With DFT (r2SCAN), we obtain for Nb4Tl4O13(110) [F-43m] a γ_surf of 0.7 J/m2.